m-zirconia, La-Si pair (La(Zr)–Si(Zr)), charge 0, spin 1/2, about C1 symmetry, nucleus: Zr with 7 O at 2.03 to 2.24 Å, 2.22 Å from the atom with the most spin by r2SCAN on HSE06 geometries (remark: a lower, rearranged state exists) => quadrupole interaction constant eQV_zz/h for zirconium-91 30.0 MHz, atomic spin population (Voronoi partitioning) -0.009 electrons
ZrSiO4 (space group I41/amd), vacancy of Zr, charge -1, spin 1/2, about C1 symmetry, nucleus: Zr with 8 O at 2.11 to 2.29 Å, 4.22 Å from the atom with the most spin by DD-PBE0 on HSE06 geometries (remark: this charge is never the stable one; the state is in doubt) => quadrupole interaction constant eQV_zz/h for zirconium-91 -21.3 MHz, atomic spin population (Voronoi partitioning) 0.000 electrons
ordered Hf₀.₅Zr₀.₅O₂ (space group #7), Y-Y pair (Y(Hf)–Y(Zr)), polar orthorhombic phase, Hf and Zr in alternate (001) planes, charge -1, spin 1/2, about C1 symmetry, nucleus: Zr with 7 O at 1.98 to 2.26 Å, 3.09 Å from the atom with the most spin by PBEsol on HSE06 geometries (remark: this charge is never the stable one) => quadrupole interaction constant eQV_zz/h for zirconium-91 26.3 MHz, atomic spin population (Voronoi partitioning) -0.005 electrons
wurtzite AlN (space group P63mc), Zr on Al's site next to Zr on Al's site, charge -1, spin 1/2, about Cs symmetry, nucleus: Zr with 5 N at 2.10 to 2.79 Å, part of the defect, 2.79 Å from the atom with the most spin by PBEsol on HSE06 geometries (remark: not checked against measurements) => quadrupole interaction constant eQV_zz/h for zirconium-91 -25.7 MHz